{"formula": "the aqueous cleavage of the Si-Br bond of Si(SiH3)3-Br (a cluster model of silicon after a halogen's etch) by HF2⁻", "case": "3 further explicit waters, etchant at 1 mol/L, associative path", "xc": "ωB97M-V/SMD//B3LYP-D4", "remark": "this method missed its lab check; no saddle was found, so a constrained structure stands in for it", "electronic energy of transition state 1 (silicon–fluorine bond formation) referenced to the infinitely separated reactants [kJ/mol]": -41.4, "electronic energy ΔE of the second TS (rupture of the Si–Br bond) measured from the separated reactants [kJ/mol]": -84.9}
{"formula": "the aqueous cleavage of the Si-O bond of SiF3-OSiH3 (a cluster model of SiO2) by HF", "case": "4 further explicit waters, etchant at 1 mol/L, associative path", "xc": "ωB97M-V/SMD//B3LYP-D4", "remark": "this method missed its lab check; no saddle was found, so a constrained structure stands in for it", "ΔE_el(separated reactants → TS1, Si–F formation + H transfer) [kJ/mol]": -26.5}
{"formula": "HBr attack on a GaCl2(H2O)-NH2 cluster representing GaN with Ga–N bond rupture in aqueous medium", "case": "route starting with metal binding of the new group, in 1 M pre-associated etchant with 3 extra explicit solvent waters", "xc": "ωB97M-V/SMD//B3LYP-D4", "remark": "this method missed its lab check; includes the metal's uptake of water; the metal may hold too few waters", "electronic energy of transition state 1 (gallium–bromine bond formation) referenced to the infinitely separated reactants [kJ/mol]": -56.4, "electronic energy ΔE_el of the second TS (H transfer with rupture of the Ga–N bond) referenced to the infinitely separated reactants [kJ/mol]": -9.2}
{"formula": "OH⁻ attack on Si(SiH3)3–Cl (molecular model of silicon after a halogen etch) in water with rupture of the Si–Cl bond", "case": "4 additional explicit water molecules, 1 M etchant, associative mechanism", "xc": "ωB97M-V/SMD//B3LYP-D4", "remark": "this method missed its lab check; no saddle was found, so a constrained structure stands in for it", "electronic energy of transition state 1 (silicon–oxygen bond formation) referenced to the infinitely separated reactants [kJ/mol]": -22.7}